Relaxed structures from a DFT study of interstitial H near the interface of Al2O3 on In0.5Ga0.5As(110)

They can include metastable forms and reference structures, such as a clean host or a free molecule. Learned potentials proposed many of the starting structures, and made any amorphous part.

A periodic cell (Al60As54Ga30H5In24O90, charge -1), relaxed in r2SCAN:
263
Lattice="11.849 0 0 0 12.4576 0 0.4713 -0.3127 30.4117" pbc="T T T"
As 1.668 8.434 0.234
As 7.344 8.439 0.222
As 1.628 0.029 0.346
As 1.636 4.004 0.288
As 7.715 0.002 0.423
As 7.691 4.337 0.468
Ga 9.808 2.826 0.55
Ga 8.783 6.56 0.634
Ga 3.434 6.843 0.651
Ga 8.856 10.287 0.68
H 2.744 4.923 0.881
Ga 2.82 2.013 1.014
Ga 2.778 10.457 0.969
H 8.757 0.744 1.251
In 0.129 0.05 2.52
In 6.136 0.026 2.498
In 6.094 4.273 2.516
As 10.421 6.292 2.523
In 0.22 8.349 2.468
In 6.155 8.402 2.542
In 0.231 4.199 2.556
As 10.42 10.389 2.601
As 4.559 2.136 2.692
As 4.498 10.445 2.685
As 10.458 2.156 2.837
As 4.519 6.354 2.756
As 1.736 0.058 4.645
As 7.668 4.213 4.646
Ga 9.072 6.274 4.632
As 1.732 8.378 4.638
As 7.672 0.043 4.656
Ga 3.129 2.125 4.732
As 1.789 4.235 4.672
As 7.713 8.36 4.65
Ga 9.068 10.44 4.669
Ga 3.104 10.453 4.724
Ga 9.021 2.129 4.794
Ga 3.107 6.334 4.755
In 6.089 0.034 6.738
In 0.155 0.051 6.727
In 0.151 4.181 6.724
In 6.089 4.197 6.737
As 10.401 6.253 6.734
In 0.129 8.343 6.706
In 6.098 8.336 6.718
As 10.407 10.432 6.744
As 4.49 2.114 6.798
As 10.396 2.113 6.839
As 4.489 6.271 6.788
As 4.493 10.41 6.756
As 1.746 0.021 8.812
As 7.667 0.027 8.841
As 1.734 4.171 8.822
As 7.671 4.168 8.84
Ga 9.045 6.239 8.818
Ga 3.093 6.252 8.816
As 1.726 8.325 8.79
As 7.694 8.322 8.803
Ga 3.104 10.396 8.79
Ga 9.037 10.416 8.796
Ga 3.104 2.102 8.855
Ga 9.04 2.097 8.886
As 4.501 10.371 10.814
In 6.059 0.015 10.913
In 11.995 0.006 10.887
As 4.461 2.078 10.937
In 6.072 4.146 10.919
In 12 4.14 10.915
As 4.477 6.22 10.851
As 10.401 6.22 10.908
In 6.079 8.284 10.864
In 11.989 8.313 10.879
As 10.38 10.389 10.863
As 10.386 2.079 10.958
As 1.777 -0.054 12.945
Ga 3.122 6.206 12.893
As 1.771 8.292 12.929
Ga 3.174 10.354 12.87
Ga 8.931 10.389 12.864
As 7.601 0.021 13.027
Ga 3.132 2.036 13.038
Ga 8.993 2.064 13.009
As 1.782 4.122 12.976
As 7.624 4.146 13.04
Ga 9.02 6.206 12.976
As 7.636 8.262 12.967
In 11.86 -0.101 14.872
As 10.27 10.305 14.876
As 4.594 10.409 14.874
As 10.462 2.058 15.005
As 4.387 6.181 14.997
As 10.456 6.192 15.014
In 6.012 8.229 15.041
In 11.965 8.353 14.968
In 6.009 4.103 15.143
In 12.051 4.109 15.054
As 4.461 2.013 15.178
In 6.243 0.011 15.316
Ga 2.616 6.453 16.697
Ga 3.061 10.342 16.748
As 1.61 -0.093 16.925
Ga 8.908 10.261 16.931
Ga 2.8 2.024 17.033
As 7.923 3.832 16.993
Ga 9.026 6.018 17.007
As 7.571 8.054 17.165
As 1.423 8.511 17.168
Ga 9.598 1.757 17.319
As 1.502 4.255 17.332
As 7.807 -0.019 17.453
H 4.044 10.506 17.979
H 7.165 4.006 18.294
O 3.585 6.596 18.334
O 10.315 9.955 18.287
O 10.826 2.784 18.458
O 3.388 1.408 18.904
O 9.972 5.511 18.851
O 10.45 0.45 19.043
O 4.968 4.012 19.137
Al 11.338 4.406 19.106
Al 10.96 11.307 19.214
Al 2.086 0.1 19.291
Al 3.776 5.229 19.401
Al 3.846 7.794 19.593
Al 7.019 8.397 19.61
O 5.14 8.978 19.569
Al 9.722 9.055 19.717
O 8.032 9.825 19.681
O 0.771 11.138 19.726
O 8.74 7.613 19.866
Al 11.147 1.783 19.979
Al 4.012 2.63 20.004
O 6.253 11.514 20.06
O 2.76 4.029 20.233
Al 8.978 5.978 20.24
O 3.174 11.228 20.245
O 1.086 1.318 20.273
Al 4.834 10.569 20.32
O 5.923 2.237 20.402
Al 6.232 3.952 20.393
O 0.684 5.638 20.398
O 2.276 8.308 20.354
O 7.329 5.332 20.527
O 4.499 6.442 20.533
Al 1.86 10.055 20.531
O 10.905 3.556 20.741
O 11.265 8.485 20.652
Al 6.299 0.617 20.767
O 10.052 10.695 20.764
Al 8.079 11.143 20.77
Al 0.764 7.335 20.89
O 8.027 0.464 21.128
O 6.67 7.888 21.38
Al 1.637 4.552 21.494
Al 5.92 6.256 21.606
O 10.64 1.14 21.703
O 3.53 2.086 21.681
Al 1.837 1.726 21.804
O 5.428 4.432 21.911
O 9.795 5.878 21.855
Al 11.157 9.898 21.977
O 5.22 0.347 22.076
O 1.162 9.905 22.146
O 4.955 10.131 22.089
Al 10.159 4.142 22.241
Al 8.983 1.346 22.265
O 7.738 10.416 22.39
O 1.11 3.143 22.518
Al 6.425 9.197 22.537
O 8.697 3.083 22.603
O 2.606 5.376 22.706
O 0.541 7.01 22.694
O 1.379 0.439 22.954
Al 4.797 1.894 23.018
Al 10.599 7.095 22.981
Al 11.431 0.364 23.08
O 5.182 6.518 23.175
O 10.392 8.821 23.164
Al 4.731 11.543 23.245
Al 4.306 4.952 23.343
O 11.015 11.178 23.306
O 8.916 0.367 23.741
O 11.091 4.329 23.704
Al 1.944 9.587 23.706
O 2.867 8.101 23.797
O 6.421 1.883 23.904
Al 1.937 6.545 23.908
Al 7.937 11.315 23.947
O 4.038 0.659 24.142
Al 7.557 3.222 24.126
O 4.243 3.344 24.051
O 3.189 10.805 24.114
O 6.095 8.677 24.164
O 6.243 11.627 24.188
Al 0.421 2.933 24.297
O 11.149 1.492 24.393
Al 4.495 7.575 24.39
Al 2.303 0.52 24.48
O 6.865 4.676 24.647
O 10.075 6.647 24.587
Al 10.697 9.97 24.606
O 3.563 5.948 24.903
O 0.657 9.57 24.885
O 8.854 10.195 24.938
O 2.022 2.188 24.954
Al 11.197 5.286 25.245
Al 5.997 0.573 25.333
Al 9.457 1.189 25.305
O 8.79 2.846 25.343
O 0.878 6.337 25.376
Al 3.655 2.725 25.592
O 12.057 3.803 25.828
Al 6.516 8.428 25.879
O 2.026 -0.257 26.012
O 7.702 0.41 26.025
O 7.485 6.936 26.041
Al 3.296 10.972 25.951
Al 9.234 6.974 26.123
O 4.801 8.055 26.108
O 4.979 1.744 26.339
Al 6.807 5.238 26.282
O 4.907 11.417 26.269
O 10.769 10.257 26.397
Al 3.74 5.53 26.639
O 2.936 3.918 26.745
O 10.213 5.658 26.747
O 2.534 9.583 26.717
Al 0.678 9.81 26.739
Al 8.921 10.023 26.756
O 10.047 1.369 26.946
O 7.084 9.748 26.88
O 5.33 5.355 27.085
Al 1.151 6.716 27.137
Al 8.954 2.979 27.152
Al 1.245 3.578 27.232
O 9.405 8.31 27.245
O 2.868 6.879 27.444
O 7.709 4.268 27.467
Al 3.723 8.481 27.483
O 12.125 8.172 27.574
Al 5.726 10.686 27.662
Al 1.696 0.255 27.815
Al 7.921 0.283 27.851
O 0.886 1.928 27.853
O 0.648 11.225 27.911
O 9.037 11.354 27.91
O 0.715 5.184 27.97
Al 4.916 1.178 28.101
O 3.343 0.506 28.218
O 10.359 3.497 28.187
O 6.214 -0.167 28.268
O 7.994 1.975 28.301
Al 10.811 5.164 28.341
Al 11.011 1.79 28.44
O 4.711 9.518 28.432
Al 10.611 8.184 28.593
Al 10.78 11.283 28.559
Al 6.925 3.304 28.871
O 5.392 2.551 29.031
O 10.905 0.339 29.344
O 10.454 6.559 29.346
O 10.565 9.72 29.444
H 4.77 6.121 29.834

A periodic cell (Al60As54Ga30H5In24O90, charge +1), relaxed in r2SCAN:
263
Lattice="11.849 0 0 0 12.4576 0 0.4713 -0.3127 30.4117" pbc="T T T"
As 1.604 4.085 0.133
As 7.399 8.288 0.135
As 1.578 8.243 0.172
Ga 2.981 6.172 0.343
As 1.63 12.418 0.306
As 7.889 4.119 0.38
Ga 9.119 1.877 0.612
Ga 8.916 6.463 0.629
Ga 8.971 10.05 0.701
Ga 2.766 2.074 0.839
Ga 2.74 10.286 0.79
As 7.743 12.281 0.804
H 8.534 12.298 2.095
As 4.666 6.15 2.189
In 0.193 4.127 2.346
In 6.237 4.059 2.436
In 0.25 8.204 2.429
In 6.157 8.302 2.436
In 0.187 12.347 2.501
As 10.492 2.011 2.631
As 4.455 2.122 2.614
As 10.421 6.194 2.557
As 4.399 10.246 2.6
As 10.451 10.242 2.645
In 5.84 12.394 2.688
H 4.055 6.046 3.601
As 1.647 4.071 4.595
As 7.665 4.098 4.626
Ga 9.038 6.176 4.641
As 7.639 8.232 4.599
As 1.698 8.261 4.634
As 1.737 12.395 4.632
Ga 3.094 2.037 4.714
Ga 9.006 2.003 4.651
Ga 3.102 10.322 4.712
Ga 8.997 10.314 4.659
As 7.596 12.393 4.665
Ga 2.813 6.154 5.077
In 0.134 -0.056 6.713
As 10.346 1.988 6.731
In 6.066 4.058 6.726
In 11.923 4.068 6.726
As 10.357 6.163 6.728
In 6.057 8.258 6.705
In 11.925 8.256 6.724
As 4.463 10.325 6.744
As 10.354 10.344 6.716
In 6.058 -0.05 6.79
As 4.439 2.014 6.777
As 4.478 6.154 6.821
As 1.706 -0.06 8.8
Ga 9.006 2.012 8.834
As 1.681 4.09 8.801
As 7.642 4.085 8.818
Ga 9.006 6.163 8.822
As 1.692 8.248 8.784
As 7.65 8.239 8.783
Ga 3.067 10.319 8.792
Ga 9.002 10.329 8.795
As 7.64 -0.056 8.859
Ga 3.055 2.025 8.852
Ga 3.043 6.165 8.854
As 4.468 10.313 10.804
As 10.349 10.325 10.849
In 11.959 -0.057 10.89
In 6.02 -0.042 10.933
As 4.422 2.019 10.916
As 10.351 2.016 10.91
In 6.043 4.076 10.912
In 11.961 4.078 10.919
As 4.454 6.155 10.854
As 10.366 6.16 10.895
In 6.045 8.23 10.866
In 11.956 8.249 10.887
As 1.751 -0.095 12.935
Ga 3.096 6.162 12.902
As 1.747 8.247 12.921
Ga 3.144 10.312 12.874
Ga 8.899 10.347 12.858
As 7.574 -0.021 13.026
Ga 3.1 1.998 13.031
Ga 8.966 2.021 12.992
As 1.752 4.083 12.967
As 7.595 4.101 13.024
Ga 8.982 6.161 12.969
As 7.605 8.222 12.96
In 11.842 -0.12 14.874
As 10.253 10.286 14.856
As 4.56 10.381 14.879
As 10.441 2.036 14.988
As 4.373 6.157 14.997
As 10.419 6.16 14.996
In 11.923 8.315 14.95
In 5.999 4.081 15.15
In 12.026 4.089 15.056
In 5.991 8.21 15.051
As 4.445 1.995 15.157
In 6.213 -0.015 15.32
Ga 2.601 6.46 16.696
Ga 3 10.307 16.74
As 1.603 -0.087 16.919
Ga 8.906 10.264 16.922
Ga 2.793 2.035 17.016
As 7.92 3.823 16.994
Ga 9.008 6.018 17.011
As 7.568 8.06 17.166
As 1.36 8.484 17.152
Ga 9.6 1.743 17.326
As 1.497 4.262 17.323
As 7.797 -0.026 17.44
H 3.965 10.418 17.988
H 7.156 3.985 18.293
O 3.58 6.642 18.328
O 10.326 9.987 18.272
O 10.814 2.819 18.447
O 9.974 5.541 18.846
O 3.402 1.446 18.887
O 10.47 0.488 19.007
O 4.978 4.064 19.124
Al 11.342 4.436 19.082
Al 10.981 11.342 19.187
Al 2.106 0.138 19.28
Al 3.789 5.282 19.398
Al 3.864 7.844 19.579
Al 7.038 8.437 19.608
O 5.164 9.022 19.571
Al 9.739 9.099 19.71
O 8.047 9.867 19.676
O 0.788 11.18 19.722
O 8.762 7.657 19.863
Al 11.174 1.821 19.952
Al 4.027 2.678 19.979
O 6.265 11.557 20.06
O 2.775 4.077 20.227
Al 8.999 6.024 20.243
O 3.198 11.281 20.245
O 1.109 1.359 20.262
O 2.297 8.367 20.345
Al 4.853 10.608 20.321
O 5.937 2.292 20.393
Al 6.246 4.009 20.376
O 0.71 5.702 20.403
O 7.347 5.383 20.528
O 4.522 6.493 20.522
Al 1.882 10.109 20.529
Al 6.317 0.669 20.743
O 10.952 3.604 20.732
O 11.281 8.54 20.657
O 10.069 10.748 20.749
Al 8.097 11.192 20.756
Al 0.785 7.394 20.885
O 8.048 0.52 21.091
O 6.698 7.94 21.382
Al 1.656 4.611 21.485
Al 5.944 6.311 21.599
O 10.672 1.181 21.672
O 3.556 2.139 21.667
Al 1.866 1.782 21.787
O 5.447 4.486 21.907
O 9.825 5.93 21.862
Al 11.172 9.952 21.962
O 5.256 0.411 22.075
O 1.18 9.967 22.144
O 4.976 10.179 22.095
Al 9.014 1.398 22.218
Al 10.211 4.197 22.231
O 7.758 10.479 22.388
O 1.145 3.194 22.519
Al 6.455 9.248 22.535
O 8.748 3.133 22.594
O 2.621 5.436 22.709
O 0.568 7.082 22.7
Al 11.477 0.416 23.043
O 1.425 0.494 22.952
Al 4.83 1.972 22.987
Al 10.625 7.154 22.988
O 5.202 6.583 23.169
O 10.414 8.881 23.17
Al 4.761 11.601 23.226
Al 4.321 5.021 23.324
O 11.032 11.241 23.292
O 8.934 0.43 23.702
O 11.132 4.384 23.71
Al 1.961 9.661 23.701
O 2.891 8.18 23.816
O 6.454 1.963 23.89
Al 1.961 6.619 23.902
Al 7.952 11.378 23.944
O 4.279 3.414 24.043
Al 7.604 3.296 24.096
O 3.206 10.892 24.121
O 4.098 0.734 24.156
O 6.135 8.733 24.171
O 6.251 11.675 24.193
Al 0.469 2.992 24.288
O 11.187 1.553 24.354
Al 4.528 7.646 24.392
Al 2.354 0.566 24.477
O 6.946 4.755 24.64
O 10.124 6.714 24.613
Al 10.712 10.036 24.59
O 3.595 6.028 24.904
O 0.694 9.68 24.902
O 2.064 2.236 24.962
O 8.859 10.264 24.955
Al 9.517 1.269 25.213
Al 11.23 5.337 25.248
Al 6.007 0.668 25.263
O 8.831 2.909 25.335
O 0.905 6.396 25.378
Al 3.7 2.788 25.576
O 12.084 3.84 25.848
Al 6.556 8.514 25.887
O 2.072 -0.199 26.033
O 7.719 0.457 25.954
Al 3.329 11.014 25.952
O 7.527 7.017 26.065
Al 9.277 7.037 26.146
O 4.822 8.178 26.117
O 5.021 1.801 26.343
Al 6.859 5.314 26.27
O 4.925 11.459 26.32
O 10.774 10.323 26.371
Al 3.787 5.612 26.633
O 3 3.988 26.736
O 10.203 5.654 26.754
O 2.522 9.706 26.814
Al 0.659 9.945 26.754
Al 8.98 10.097 26.781
O 10.098 1.4 26.865
O 7.133 9.817 26.927
Al 8.99 3.043 27.134
O 5.381 5.434 27.065
Al 1.186 6.816 27.12
Al 1.326 3.668 27.229
O 9.455 8.371 27.285
O 2.901 6.964 27.427
O 7.74 4.306 27.468
Al 3.741 8.565 27.504
O 12.156 8.274 27.571
Al 7.916 0.33 27.716
Al 5.751 10.727 27.7
Al 1.772 0.328 27.79
O 0.954 1.977 27.801
O 0.753 5.269 27.939
O 0.514 11.466 27.944
O 9.077 11.463 27.98
Al 4.966 1.214 28.088
Al 11.097 1.853 28.22
O 6.282 -0.127 28.306
O 3.39 0.577 28.272
O 8.045 1.983 28.252
O 10.41 3.5 28.293
Al 10.866 5.202 28.334
O 4.73 9.572 28.496
Al 10.677 8.252 28.611
Al 6.963 3.314 28.831
Al 10.737 11.48 28.755
O 5.44 2.574 29.039
O 10.527 6.597 29.347
O 10.715 0.708 29.49
O 10.612 9.818 29.479
H 4.525 5.874 29.611

A periodic cell (Al60As54Ga30H5In24O90, charge +1), relaxed in r2SCAN:
263
Lattice="11.849 0 0 0 12.4576 0 0.4713 -0.3127 30.4117" pbc="T T T"
As 1.633 4.15 0.122
As 1.55 8.3 0.148
As 7.367 8.248 0.159
As 1.649 0.007 0.298
As 7.906 4.122 0.363
Ga 2.982 6.266 0.408
Ga 9.139 1.844 0.61
Ga 8.938 6.478 0.654
Ga 8.945 10.032 0.708
Ga 2.8 2.133 0.781
Ga 2.749 10.32 0.764
As 7.731 12.272 0.795
H 8.528 12.287 2.084
In 0.236 4.123 2.353
In 0.272 8.245 2.443
In 6.481 3.749 2.505
H 4.859 5.021 2.486
In 6.135 8.227 2.468
In 0.199 12.357 2.492
As 10.504 2.022 2.626
As 4.456 2.095 2.606
As 10.462 6.202 2.553
As 4.205 6.404 2.591
As 4.4 10.223 2.585
As 10.445 10.258 2.631
In 5.847 12.357 2.7
As 1.749 -0.046 4.62
As 1.689 4.118 4.581
Ga 9.088 6.217 4.637
As 7.652 8.241 4.606
As 1.7 8.267 4.647
Ga 9.051 1.99 4.675
Ga 3.079 2.069 4.72
As 7.732 4.115 4.716
Ga 3.084 10.32 4.696
Ga 9.009 10.325 4.657
As 7.608 12.403 4.672
Ga 3.033 6.194 4.754
In 0.15 -0.057 6.709
As 10.388 2.005 6.741
In 0.12 4.093 6.694
As 4.455 6.173 6.745
As 10.381 6.174 6.733
In 6.062 8.243 6.711
In 11.943 8.27 6.719
As 4.472 10.324 6.721
As 10.362 10.351 6.714
In 6.058 -0.049 6.793
As 4.447 2.021 6.768
In 6.039 4.093 6.76
As 1.722 -0.056 8.795
Ga 3.064 2.035 8.845
Ga 9.017 2.024 8.828
As 1.698 4.102 8.79
As 7.654 4.098 8.82
Ga 3.064 6.176 8.797
Ga 9.016 6.177 8.82
As 1.707 8.258 8.776
As 7.662 8.253 8.782
Ga 3.085 10.325 8.777
Ga 9.009 10.344 8.791
As 7.648 -0.041 8.855
As 4.457 6.165 10.823
As 4.481 10.321 10.795
As 10.359 10.334 10.843
In 6.029 -0.031 10.931
In 11.97 -0.048 10.882
As 4.431 2.03 10.911
As 10.364 2.027 10.903
In 6.049 4.09 10.912
In 11.975 4.09 10.906
As 10.378 6.17 10.892
In 6.054 8.233 10.861
In 11.97 8.26 10.877
As 1.759 -0.087 12.93
Ga 3.107 6.171 12.88
As 1.756 8.256 12.916
Ga 3.154 10.32 12.863
Ga 8.909 10.354 12.853
As 7.586 -0.012 13.021
Ga 3.106 2.007 13.026
Ga 8.976 2.031 12.984
As 1.76 4.092 12.96
As 7.604 4.11 13.021
Ga 8.994 6.17 12.966
As 7.615 8.229 12.956
In 11.848 -0.114 14.868
In 11.937 8.325 14.95
As 10.26 10.291 14.855
As 4.571 10.39 14.869
As 10.449 2.044 14.982
In 12.034 4.098 15.05
As 4.376 6.163 14.983
As 10.429 6.17 14.997
In 5.997 8.215 15.043
In 6.002 4.087 15.142
As 4.449 2.001 15.155
In 6.222 -0.006 15.314
Ga 2.608 6.465 16.688
Ga 3.02 10.323 16.736
As 1.606 -0.084 16.918
Ga 8.909 10.267 16.919
Ga 2.794 2.037 17.015
As 7.92 3.831 16.989
Ga 9.009 6.024 17.007
As 7.567 8.065 17.163
As 1.38 8.497 17.151
Ga 9.594 1.757 17.314
As 1.5 4.267 17.322
As 7.801 -0.021 17.438
H 3.99 10.451 17.98
H 7.153 3.987 18.287
O 3.583 6.638 18.325
O 10.323 9.984 18.275
O 10.813 2.816 18.446
O 9.971 5.54 18.849
O 3.398 1.443 18.891
O 10.464 0.484 19.016
O 4.975 4.058 19.129
Al 11.338 4.433 19.082
Al 10.974 11.34 19.191
Al 2.1 0.135 19.28
Al 3.783 5.277 19.395
Al 3.856 7.839 19.58
Al 7.031 8.434 19.607
O 5.155 9.018 19.574
Al 9.731 9.095 19.711
O 8.04 9.864 19.676
O 0.781 11.177 19.722
O 8.754 7.653 19.866
Al 11.167 1.818 19.953
Al 4.02 2.675 19.983
O 6.258 11.554 20.064
O 2.771 4.073 20.23
Al 8.994 6.021 20.244
O 3.19 11.276 20.247
O 1.103 1.356 20.265
O 2.29 8.361 20.349
Al 4.845 10.604 20.323
O 5.93 2.289 20.406
Al 6.239 4.006 20.383
O 0.706 5.697 20.409
O 7.342 5.38 20.532
O 4.512 6.488 20.524
Al 1.874 10.104 20.529
Al 6.309 0.665 20.75
O 10.943 3.6 20.732
O 11.273 8.535 20.66
O 10.061 10.743 20.752
Al 8.091 11.189 20.757
Al 0.779 7.39 20.888
O 8.04 0.516 21.097
O 6.689 7.937 21.383
Al 1.653 4.606 21.489
Al 5.935 6.31 21.601
O 10.664 1.181 21.678
O 3.547 2.134 21.671
Al 1.857 1.776 21.791
O 5.443 4.484 21.915
O 9.819 5.926 21.865
Al 11.163 9.947 21.965
O 5.246 0.406 22.08
O 1.172 9.963 22.146
O 4.967 10.177 22.1
Al 9.006 1.397 22.221
Al 10.206 4.193 22.233
O 7.749 10.475 22.39
O 1.138 3.19 22.523
Al 6.446 9.244 22.538
O 8.74 3.133 22.6
O 2.616 5.432 22.715
O 0.561 7.079 22.705
Al 11.467 0.412 23.048
O 1.415 0.49 22.956
Al 4.82 1.97 22.987
Al 10.618 7.149 22.991
O 5.194 6.583 23.171
O 10.407 8.877 23.174
Al 4.755 11.597 23.233
Al 4.316 5.019 23.331
O 11.023 11.236 23.295
O 8.925 0.428 23.705
O 11.126 4.377 23.715
Al 1.952 9.658 23.702
O 2.884 8.178 23.823
O 6.448 1.964 23.889
Al 1.954 6.616 23.904
Al 7.946 11.373 23.943
O 4.269 3.409 24.046
Al 7.595 3.299 24.1
O 3.193 10.894 24.125
O 4.092 0.734 24.164
O 6.127 8.732 24.176
O 6.246 11.676 24.199
Al 0.463 2.985 24.294
O 11.177 1.548 24.361
Al 4.52 7.644 24.397
Al 2.346 0.552 24.482
O 10.118 6.708 24.616
Al 10.705 10.031 24.593
O 6.925 4.749 24.656
O 3.593 6.023 24.91
O 0.687 9.675 24.905
O 2.055 2.225 24.967
O 8.851 10.262 24.958
Al 9.505 1.268 25.216
Al 6.01 0.677 25.256
O 8.82 2.91 25.341
Al 11.224 5.329 25.252
O 0.9 6.388 25.381
Al 3.692 2.776 25.576
O 12.078 3.832 25.854
Al 6.547 8.509 25.891
O 2.056 -0.21 26.04
O 7.715 0.461 25.957
Al 3.317 11.006 25.96
O 7.516 7.01 26.071
Al 9.267 7.028 26.147
O 4.815 8.171 26.125
O 5.025 1.8 26.345
Al 6.844 5.31 26.285
O 4.913 11.443 26.325
O 10.766 10.315 26.375
Al 3.782 5.604 26.637
O 2.995 3.98 26.736
O 10.19 5.643 26.756
O 2.514 9.695 26.82
Al 0.651 9.938 26.757
Al 8.972 10.09 26.783
O 10.085 1.4 26.871
O 7.127 9.81 26.932
Al 8.978 3.04 27.14
O 5.371 5.428 27.091
Al 1.182 6.81 27.122
Al 1.322 3.662 27.236
O 9.445 8.362 27.285
O 2.897 6.952 27.438
O 7.727 4.301 27.483
Al 3.734 8.556 27.515
O 12.146 8.265 27.568
Al 7.909 0.326 27.718
Al 5.743 10.718 27.702
Al 1.761 0.318 27.803
O 0.946 1.971 27.81
O 0.743 5.264 27.939
O 0.504 11.452 27.956
O 9.068 11.458 27.98
Al 4.963 1.202 28.084
Al 11.089 1.85 28.221
O 6.276 -0.135 28.305
O 3.386 0.575 28.259
O 8.03 1.978 28.259
O 10.397 3.495 28.305
Al 10.858 5.197 28.335
O 4.724 9.566 28.505
Al 10.67 8.243 28.608
Al 6.942 3.305 28.836
Al 10.725 11.465 28.758
O 5.425 2.555 29.055
O 10.517 6.592 29.349
O 10.709 0.699 29.49
O 10.584 9.802 29.481
H 4.628 5.939 29.783
